First-principles data

Compound, Symmetry, Case, Method, Remark, Result
"In-Ga-Zn oxide (amorphous, 1:4:1 metal atomic ratio)", -, "O atom (bonded to 3 Ga and 1 Zn at 1.95 to 2.02 Å), undefected host, quenched structure no. 6", LAK on r²SCAN geometries, such values missed their lab check; a learned potential made the glass, electric quadrupole coupling constant C_Q of the O-17 nucleus -1.87 MHz
hydroxylated h-La₂O₃(0001) with 10.0 OH nm⁻², -, "Si atom (in Cl5Si2; bonded to 3 Cl and Si, and to O of the surface) of the adsorbed product of the step O-H* + Si2Cl6 → O-Si(SiCl3)Cl2* + HCl (SiCl3 = trichlorosilyl), θ = 0.83 nm⁻²", r²SCAN ΔSCF on r²SCAN+rVV10 geometries, "not checked against measurements; one of several forms of this termination; the surface is metastable, as it has a lower form; the product may have lower forms", initial-state contribution to the Si 2p3/2 core-level shift relative to Si bonded to 3 Cl and Si in gas-phase Si₂Cl₆ -2.03 eV
H-terminated Si(110) (apart from the reaction site), -, "band of the rock of GeH3 bonded to Ge (2 modes per cell) at the reacting site after the step Ge2H6(g) → GeH3* + GeH3* (at two bonded surface atoms (bare Si and bare Ge)), cell area 1.3 nm²", r²SCAN+rVV10, not checked against measurements; the product may have lower forms, IR intensity per cell with the field normal to the surface 0.8 km/mol
"SiF₃–OSi(OH)₃ + H2O (aqueous Si–O cleavage, SiO₂ cluster model)", -, "neat H₂O, associative path, 6 added explicit H₂O", PBE0-D3(BJ)/SMD//B3LYP-D4, this method missed its lab check, "G_rel of the product complex (25 °C, reference: infinitely separated reactants) -0.7 kJ mol⁻¹"
"*BH₃ → *BH₂ + *H on (CH₃)₃CN*-precovered Mo(321), 3.0 (CH₃)₃CN* nm⁻²", -, surface cell area 1.67 nm², harmonic transition-state theory on r²SCAN+rVV10//rev-vdW-DF2, the same calculation in rev-vdW-DF2 missed its lab check on clean surfaces' barriers; the layer rearranges into a lower form than its reference; the layer has a lower arrangement that the search missed; counts from the reactant's rearranged layer; the search may have missed a lower arrangement of the layer, "log10 of the forward rate constant in s⁻¹ at 200 °C 13.0; log10 of the forward rate constant in s⁻¹ at 300 °C 13.1; log10 of the forward rate constant in s⁻¹ at 400 °C 13.1; log10(k_rev/s⁻¹) at 300 °C, per site at unit coverages 6.1"
"Tc-substituted 2H-MoSe₂ (P63/mmc, 4.17% of Mo replaced, N_Tc = 6.7×10²⁰ cm⁻³)", -, "bulk layered crystal, periodic array of neutral dopants, at the undoped r2SCAN+rVV10 lattice, site symmetry mm2", r²SCAN+rVV10, "not checked against measurements; another form is close in energy, and other methods may prefer it", ⟨dNN⟩ around Tc 2.507 Å; shortest nearest-neighbour bond length at the technetium atom 2.472 Å; longest Tc nearest-neighbor bond length 2.525 Å; displacement Δr of Tc relative to the host lattice site 0.15 Å; total moment μ_tot per dopant 1 Bohr magnetons; average bond length of the replaced host atom before doping 2.530 Å
gas-phase reaction YCl₃(C5H5N) → YCl₂(C5H5N) + Cl, -, py: pyridine, PBE0-D3(BJ)//ωB97X-D3(BJ), not checked against measurements, BDE(0 K) 5.16 eV
α-quartz GeO₂, P3₁21, "Vac_{Ge}–F_{O} complex, charge -1, atom: F with 1 Ge at 1.72 Å, part of the defect", DFT-r2SCAN, -, net Bader charge on F in the ground state -0.70 e